Simulation summary

r2SCAN meta-GGA predicts that BHfRh$_{2}$Ru (space group P4/mmm) has a mean Bader charge on hafnium atoms of 1.86 e, a mean Bader charge on ruthenium atoms of -0.51 e, a mean Bader charge on rhodium atoms of -0.65 e and a mean Bader charge on boron atoms of -0.06 e.